Q: What does r2SCAN give for tetragonal AlBrO₃Sr₂ (P4/nmm)?
A: The density ρ is 4.75 g/cc, the energy above the convex hull of competing phases is 33 meV/atom and the E_coh is 5.47 eV/atom.

Task: estimate the HSE06 result for Al8Sb7P (F-43m).
Answer: calculated E_gap 1.2 eV

Q: What does r2SCAN give for Cd7P10 (Fdd2)?
A: The magnetic moment per atom is 0.0 Bohr magnetons per atom.

Task: estimate the r2SCAN result for hexagonal Al₃CoHf₂ (P6₃/mmc).
Answer: calculated E_gap 0.0 eV

Task: estimate the r2SCAN result for tetragonal AlNiTa₄ (P4/mcc).
Answer: shear modulus G 117 GPa and Young modulus 296 GPa

Task: estimate the the study of doping limits (r2SCAN, against HSE06's band edges) result for trigonal BaBi₂O₆ (P3̄1m).
Answer: n-type doping limit below the CBM -1.14 eV

Q: What does r2SCAN give for monoclinic S₂Sc₃Si (C2/m)?
A: The density ρ is 3.35 g/cc, the energy above the convex hull of competing phases is 17 meV/atom, the E_coh is 5.47 eV/atom and the electronic density of states at the Fermi level N(EF) is 0.28 per eV per atom.

Q: What does r2SCAN give for the (103) surface of ScMn2B2 (I4/mmm)?
A: The surface energy γ is 2.3 J/m2.

Q: What does r2SCAN give for tetragonal NbSnZr (I4/mmm)?
A: The shear modulus G is 47 GPa and the Young modulus is 125 GPa.

Task: estimate the r2SCAN result for the (103) face of tetragonal Cu₂Ge₂Tm (I4/mmm).
Answer: surface energy γ 1.0 J/m2

Q: What does a learned potential, on slabs that it relaxed and DFT didn't give for triclinic Bi₆O₁₂Ru (P1̄)?
A: The area-weighted surface energy of the Wulff shape (MLIP-relaxed slabs, no DFT relaxation) is 0.531 J/m2, the relative area of the predominant {hkl} family on the equilibrium crystal shape (ECS), from MLIP-optimized slabs without DFT reoptimization is 20 %, the Wulff shape flatness (MLIP-relaxed slabs, no DFT relaxation) is 1.1, the equilibrium crystal shape (ECS) elongation from MLFF-relaxed slabs without DFT relaxation is 1.16 and the Wulff shape sphericity (MLIP-relaxed slabs, no DFT relaxation) is 0.91.

Task: estimate the HSE06 result for monoclinic ordered Sr₀.₅Ca₀.₅O₂ (C2/m).
Answer: calculated E_gap 4.9 eV

Task: estimate the HSE06 result for cubic InNi₁₆O₃₂Ti₇ (P4̄3m).
Answer: calculated E_gap 0.0 eV

Task: estimate the an optimally tuned hybrid with spin-orbit coupling result for rhombohedral GeIn₂MgO₆ (R3).
Answer: calculated E_gap 4.5 eV

Task: estimate the PBEsol result for tetragonal B₂Co₂Pu (I4/mmm).
Answer: E_f -0.3 eV/atom

Q: What does r2SCAN give for ScCrB4 (Pbam)?
A: The bulk modulus K is 218 GPa.